Calculated properties

According to PBEsol, Si5C4Ge (Cm) has a formation energy from the elements of 0.00 eV atom⁻¹.
According to LDA, BeZnCdTe3 (Cc) (remark: doubtful: it includes the strain energy of another functional's geometry) has an enthalpy of mixing ΔH_mix from the Cc end members BeCd2Te3 and BeZn2Te3 of 2.708 meV atom⁻¹.
According to PBEsol, Ba4N2HBr (R-3m) has a harmonic average of the effective mass of holes over crystal directions of 1.227 m0, a Voigt–Reuss–Hill shear modulus of 19.63 GPa, a VRH Young's modulus of 50.46 GPa, a stiffness matrix element C11 of 68.58 GPa and a stiffness matrix element C12 of 27.13 GPa.
At the HSE12s level, Sn2Si3 (C2/m) shows a theoretical electronic band gap of 0.69 eV.